DFT results

According to r2SCAN+rVV10, a tungsten adatom on copper (111) has a nearest-neighbor Cu distance at the saddle point of the minimum-barrier hop of 2.46 Å, an adatom height at the transition state of the easiest hop, relative to the clean surface's outermost atom of 1.95 Å, a Bader charge at the saddle point of the lowest-barrier hop of 0.27 e and an adatom spin moment magnitude (Hirshfeld) at the lowest-barrier hopping saddle point of 3.76 μB.